LaScC [Pmmn] / r2SCAN+SOC (remark: doubtful: it includes the strain energy of another functional's geometry) / ΔEf: -0.45 eV/atom
Fe4ZnGa [C2/m] / optB88-vdW (remark: doubtful: it includes the strain energy of another functional's geometry) / ΔEf: -0.06 eV/atom
Sc3AlGe2Se2 [I4/mmm] / GGA-PBEsol / ΔEf: -0.98 eV/atom
Ti2TaAl3 [Cmmm] / r²SCAN / ΔEf: -0.41 eV/atom
Mg3Y2Au2 [Cmmm] / HSE06 / ΔEf: -0.51 eV/atom
In2AlGaSe3Te [Pm] / MACE-MPA-0+D3(BJ) (machine-learned potential) / ΔEf: -0.49 eV/atom
CdZnS2 [Pmc21] / PET-OMat-S (machine-learned potential) / ΔEf: -0.72 eV/atom
Ru2Sn3Pb [Fmm2] / BLYP / ΔEf: 0.18 eV/atom
La3Cu [Pnma] / HSE06 (remark: doubtful: it includes the strain energy of another functional's geometry) / ΔEf: -0.07 eV/atom
Au4InGa2 [R-3m] / r2SCAN+SOC (remark: doubtful: it includes the strain energy of another functional's geometry) / ΔEf: -0.15 eV/atom
Zr2ZnAl [I4/mmm] / LDA (remark: doubtful: it includes the strain energy of another functional's geometry) / ΔEf: -0.34 eV/atom
α-V2O5 [Pmmn] / r2SCAN+rVV10 (remark: doubtful: it relaxed to a cell whose proportions differ from the given one's by over 8%) / ΔEf: -2.50 eV/atom; vs expt.: formation enthalpy -1551.3 kJ/mol (298 K)